Calculated properties

Crystal, Symmetry, System, Method, Result
Y3BeGe2, Pnma, -, r²SCAN+rVV10, D_calc 5.33 g cm⁻³; E_hull (compound itself excluded from the hull) 43 meV per atom; crystal binding energy relative to isolated atoms 4.98 eV per atom; electronic density of states at the Fermi level N(EF) 0.28 per eV per atom
TmMg3Au2, P21/c, spin-restricted, r2SCAN meta-GGA, D_calc 8.47 g cm⁻³; electronic density of states at the Fermi level N(EF) 0.425 per eV per atom
Sc3SiSe2, C2/c, -, r²SCAN+rVV10, D_calc 4.38 g cm⁻³; E_hull (compound itself excluded from the hull) -2 meV per atom; crystal binding energy relative to isolated atoms 5.38 eV per atom; electronic density of states at the Fermi level N(EF) 0.31 per eV per atom
Al2SeS2, I41md, -, r2SCAN meta-GGA, D_calc 2.66 g cm⁻³; E_hull (compound itself excluded from the hull) -2 meV per atom; crystal binding energy relative to isolated atoms 4.29 eV per atom
TiGeTe4, Cmc21, -, vdW-DF3-opt2, D_calc 6.30 g cm⁻³; E_hull (compound itself excluded from the hull) 16 meV per atom
Ba2AlGe2, P42/mmc, -, r2SCAN meta-GGA, D_calc 5.10 g cm⁻³; E_hull (compound itself excluded from the hull) 366 meV per atom; crystal binding energy relative to isolated atoms 3.35 eV per atom; electronic density of states at the Fermi level N(EF) 0.46 per eV per atom
Sr2Cu3Ga5, Ibam, -, r2SCAN meta-GGA, D_calc 6.21 g cm⁻³; E_hull (compound itself excluded from the hull) 37 meV per atom; crystal binding energy relative to isolated atoms 3.32 eV per atom; electronic density of states at the Fermi level N(EF) 0.37 per eV per atom
Ag2HgSnTe4, I-42m, -, r²SCAN+rVV10, D_calc 6.50 g cm⁻³; E_hull (compound itself excluded from the hull) 18 meV per atom; crystal binding energy relative to isolated atoms 2.69 eV per atom